YSc2N3(10-10) slab in No. 164, slab thickness = 8.5 Å | GGA-PBEsol | average distance from each atom to its closest neighbor 2.093 Å | slab thickness between the outermost nuclei 6.961 Å | minimum interatomic distance 1.983 Å